Computed values

## reduced-density amorphous InGaZnO₄ (ρ = 4.75 g cm⁻³), O atom (of a hydroxyl; neighbours Ga at 2.05 Å (which has 5 O), Zn at 2.15 Å (4 O), In at 2.33 Å (5 O); H at 0.972 Å; 0.97 Å from the defect) at interstitial H (charge +1; as a hydroxyl; nearest metals Ga at 2.4 Å, Zn at 2.6 Å, In at 2.7 Å, Ga at 3.2 Å and Zn at 3.3 Å)
r2SCAN with half a core hole results
remark: such values missed their lab check; a learned potential made the glass; includes a lasting rearrangement of the glass
O K-edge absorption onset shift relative to the same atom without the defect: 2.39 eV
O K-edge XANES centroid shift (same atom, with defect minus without): 1.47 eV